{"formula": "GeSnS3Te", "sg": "P3m1", "xc": "HSE06+D3(BJ)", "V/N [A^3/atom]": 21.7}
{"formula": "YCoBN", "sg": "P4/nmm, #129", "xc": "DFT-LDA", "V/N [A^3/atom]": 10.7}